DFT results

cyclo-C(CH2CH3)(SiH)CHCHCHCH adsorbed on the Co/Si-terminated CoSi2(110) surface
functional: rev-vdW-DF2
shortest adsorbate-to-substrate Si–Co bond distance: 2.20 angstrom
shortest Si(adsorbate)–Si(surface) bond length: 2.41 angstrom
shortest adsorbate-to-substrate C–Si bond distance: 1.94 angstrom
maximum C-C bond length within the adsorbate: 1.56 angstrom
C–Si bond length in the adsorbate: 1.93 angstrom
Si–H bond length in the adsorbate: 1.50 angstrom

SiH3SiHSiH3* on Co–Si-terminated CoSi(100) with 1.9 preadsorbed Cp groups per nm², 1.56 nm² cell
functional: rev-vdW-DF2
shortest adsorbate-to-substrate Si–Co bond distance: 2.29 angstrom
shortest Si(adsorbate)–Si(surface) bond length: 2.65 angstrom
shortest adsorbate-to-substrate H–Co bond distance: 1.54 angstrom
length of the longest Si-H bond within the adsorbed species: 1.82 angstrom
maximum Si-Si bond length within the adsorbate: 2.42 angstrom